DFT results

crystal	space group	theory	formation energy [eV per atom]
MgZrCd	P4/nmm	DFT-PBEsol	-0.1
PdBaSi$_{2}$	R-3m, rhombohedral	SOGGA11	-0.6